DFT results

## Hf1 O2 in P21/c, baddeleyite form, lattice parameters a < b < c, monoclinic angle β = 100°, under (011)[100] shear stress only
DFT-r2SCAN results
remark: past the peak, where the crystal may have given way
strain energy (at 12.2% shear strain): 52.4 meV/atom

## Si in Fd-3m, ordered alloy with Be on 1 of 16 Si sites, neutral Si15Be cell of symmetry F-43m, in shear on (111) along [11-2], other stresses relaxed
DFT-r2SCAN results
strain energy (at 1.4% shear strain): 0.5 meV/atom
strain energy (at 3.5% shear strain): 2.7 meV/atom
strain energy (at 7% shear strain): 10.7 meV/atom
strain energy (at 10.5% shear strain): 24.3 meV/atom
strain energy (at 14% shear strain): 43.6 meV/atom
strain energy (at 17.5% shear strain): 68.5 meV/atom

## Al1 N1 in P63mc, ordered Sc-for-Al substitution (1 per 2 Al sites), wurtzite phase, neutral AlScN2 cell with P3m1 symmetry, Sc ordered in complete (0001) layers, under uniaxial tensile stress along [0001]
DFT-r2SCAN results
strain energy (at 1% tensile strain): 0.5 meV/atom
strain energy (at 2.5% tensile strain): 3.3 meV/atom
strain energy (at 5% tensile strain): 14.5 meV/atom
strain energy (at 7.5% tensile strain): 34.8 meV/atom
strain energy (at 10% tensile strain): 64.6 meV/atom
strain energy (at 12.5% tensile strain): 103.5 meV/atom

## Mo1 Si2 in I4/mmm, C11b structure, uniaxial tension along [100], all other stress components relaxed
DFT-r2SCAN results
strain energy (at 1% tensile strain): 1.6 meV/atom
strain energy (at 2.5% tensile strain): 9.6 meV/atom
strain energy (at 5% tensile strain): 36.8 meV/atom
strain energy (at 7.5% tensile strain): 79.3 meV/atom
strain energy (at 10% tensile strain): 134.6 meV/atom
strain energy (at 12.5% tensile strain): 200.7 meV/atom

## In1 P1 in F-43m, stretched along [210], otherwise unconstrained
DFT-r2SCAN results
strain energy (at 15% tensile strain): 125.5 meV/atom
strain energy (at 17.5% tensile strain): 164.6 meV/atom
strain energy (at 20% tensile strain): 206.2 meV/atom
strain energy (at 22.5% tensile strain): 249.1 meV/atom
strain energy (at 25% tensile strain): 292.0 meV/atom
strain energy (at 26.2% tensile strain): 312.8 meV/atom

## Mo in Im-3m, isotropic in-plane tensile strain, (111) orientation, out-of-plane lattice spacing optimized
DFT-r2SCAN results
strain energy (at 0.8% biaxial strain): 2.5 meV/atom
strain energy (at 2% biaxial strain): 15.5 meV/atom
strain energy (at 4% biaxial strain): 61.6 meV/atom

## TiSi2 in Fddd, C54 structure, axes b < a < c, in tension along [011], other stresses relaxed
DFT-r2SCAN results
strain energy (at 1% tensile strain): 1.5 meV/atom
strain energy (at 2.5% tensile strain): 9.0 meV/atom
strain energy (at 5% tensile strain): 33.4 meV/atom
strain energy (at 7.5% tensile strain): 69.9 meV/atom
strain energy (at 10% tensile strain): 116.0 meV/atom

## Ce1 O2 in Fm-3m, CaF2-type, under pure shear stress on (001) along [110]
DFT-r2SCAN results
strain energy (at 21% shear strain): 92.5 meV/atom

## NiAl in Pm-3m, in tension along [100], other stresses relaxed
DFT-r2SCAN results
remark: past the first instability in r2SCAN
strain energy (at 40% tensile strain): 338.4 meV/atom
strain energy (at 42.5% tensile strain): 388.6 meV/atom
strain energy (at 45% tensile strain): 442.2 meV/atom
strain energy (at 47.5% tensile strain): 498.7 meV/atom
strain energy (at 50% tensile strain): 557.6 meV/atom
strain energy (at 52.5% tensile strain): 618.6 meV/atom

## Rh in Fm-3m, stretched along [110], otherwise unconstrained
DFT-r2SCAN results
strain energy (at 11.2% tensile strain): 134.1 meV/atom
strain energy (at 12.5% tensile strain): 153.1 meV/atom

## Ge in Fd-3m, in shear on (110) along [1-10], other stresses relaxed
DFT-r2SCAN results
strain energy (at 21% shear strain): 116.9 meV/atom
strain energy (at 24.5% shear strain): 153.0 meV/atom
strain energy (at 28% shear strain): 190.7 meV/atom
strain energy (at 31.5% shear strain): 229.8 meV/atom
strain energy (at 35% shear strain): 269.3 meV/atom
strain energy (at 38.5% shear strain): 308.6 meV/atom

## Au in Fm-3m, stretched along [100], otherwise unconstrained
DFT-r2SCAN results
remark: past the first instability in r2SCAN
strain energy (at 10% tensile strain): 22.9 meV/atom
strain energy (at 12.5% tensile strain): 37.3 meV/atom
strain energy (at 15% tensile strain): 55.2 meV/atom
strain energy (at 17.5% tensile strain): 76.4 meV/atom
strain energy (at 20% tensile strain): 100.5 meV/atom
strain energy (at 22.5% tensile strain): 127.0 meV/atom

## Al2 Au1 in Fm-3m, fluorite structure, uniaxial tension along [100], all other stress components relaxed
DFT-r2SCAN results
remark: past the first instability in r2SCAN
strain energy (at 32.5% tensile strain): 366.5 meV/atom
strain energy (at 35% tensile strain): 415.6 meV/atom
strain energy (at 37.5% tensile strain): 464.4 meV/atom
strain energy (at 40% tensile strain): 512.0 meV/atom

## NbN in Fm-3m, in tension along [110], other stresses relaxed
DFT-r2SCAN results
remark: in r2SCAN the structure is unstable, or nearly so, even before it's strained
strain energy (at 7.2% tensile strain): 35.4 meV/atom
strain energy (at 7.5% tensile strain): 37.7 meV/atom

## Mg1 O1 in Fm-3m, stretched along [111], otherwise unconstrained
DFT-r2SCAN results
strain energy (at 15% tensile strain): 217.0 meV/atom

## Ga1 N1 in P63mc, WZ, isotropic in-plane tensile strain in (10-10), out-of-plane σzz = 0
DFT-r2SCAN results
strain energy (at 12% biaxial strain): 330.1 meV/atom